According to r2SCAN+rVV10//rev-vdW-DF2, the reaction 3 Al(CH3CH(CH2)CH3)3(g) + Zr(N(CH3)2)3Cp(g) → ZrAl3(s) + 7/6 CH3CH(CH3)CH3(g) + 47/6 CH3C(CH2)CH3(g) + 3 CH3NCH2(g) + 5/3 CH3CCH(g) + 4 H2(g) (remark: this method missed its lab check, putting depositions too far uphill) has a ΔEel for the reaction of 11.96 eV, a Gibbs free energy of reaction at 200 °C and 1 bar partial pressure of each gas of 0.64 eV, a Gibbs free energy of reaction at 300 °C and 1 bar partial pressure of each gas of -1.41 eV and a Gibbs free energy of reaction at 400 °C and 1 bar partial pressure of each gas of -3.45 eV.
According to RPBE//rev-vdW-DF2, the reaction of Ni(CH₂CHCH₂)₂(g) with 2 SiH₃CH₃(g) to give NiSi₂(s), 3 C₂H₄(g), C₂H₂(g) and 4 H₂(g) (remark: this method missed its lab check, putting depositions too far uphill) has a ΔEel for the reaction of 2.45 eV, a Gibbs free energy of reaction at 200 °C and 1 bar partial pressure of each gas of -0.98 eV, a Gibbs free energy of reaction at 300 °C and 1 bar partial pressure of each gas of -1.60 eV and a Gibbs free energy of reaction at 400 °C and 1 bar partial pressure of each gas of -2.23 eV.
At the optB88-vdW//rev-vdW-DF2 level, the reaction Rh(EtCp)(chd)(g) + 7 NH3(g) → Rh(s) + C6H6(g) + 7 HCN(g) + 25/2 H2(g) (chd: 1,3-cyclohexadiene) (remark: this method missed its lab check, putting depositions too far uphill) shows a ΔEel for the reaction of 14.24 eV, a Gibbs free energy of reaction at 200 °C and 1 bar partial pressure of each gas of 3.31 eV, a Gibbs free energy of reaction at 300 °C and 1 bar partial pressure of each gas of 1.64 eV and a Gibbs free energy of reaction at 400 °C and 1 bar partial pressure of each gas of -0.07 eV.
At the optB88-vdW//rev-vdW-DF2 level, the reaction Ni(tmeda)Cl2(g) + 1/2 Si2H6(g) → Ni(s) + tmeda(g) + SiCl2(g) + 3/2 H2(g) (tmeda: tetramethylethylenediamine) (remark: this method missed its lab check, putting depositions too far uphill) shows a ΔEel for the reaction of 0.52 eV, a Gibbs free energy of reaction at 200 °C and 1 bar partial pressure of each gas of -1.13 eV, a Gibbs free energy of reaction at 300 °C and 1 bar partial pressure of each gas of -1.43 eV and a Gibbs free energy of reaction at 400 °C and 1 bar partial pressure of each gas of -1.73 eV.